DFT results

compound  symmetry  system  functional  remark  isotropic ⁷³Ge hyperfine coupling a [MHz]  axial ⁷³Ge hyperfine coupling b (A∥ = a + 2b) [MHz]
diamond-cubic Ge  Fd-3m  Pt on Ge's site, at the measured lattice, charge -1, spin 1/2, about Cs symmetry, nucleus: Ge with 4 Ge at 2.44 to 2.45 Å, 4.02 Å from the atom with the most spin, mean of 2 alike  hybrid DFT (HSE06)  sensitive to the k-mesh; rough, as it's sensitive to the k-mesh; the isotropic part lacks core polarization  -18.0  -2.33
alpha-quartz GeO2  P3121  P on Ge's site next to Y on Ge's site, charge +1, spin 1/2, about C1 symmetry, nucleus: Ge with 4 O at 1.71 to 1.77 Å, 4.04 Å from the atom with the most spin  r2SCAN on HSE06 geometries  a lower, rearranged state exists; the isotropic part lacks core polarization  2.70  -0.09